Pt3Cd3Ge2 in Pmm2 by DFT (PBEsol) -> volume per atom 18.0 Å3/atom
ZrSeTe in P3m1 by rev-vdW-DF2 -> volume per atom 28.3 Å3/atom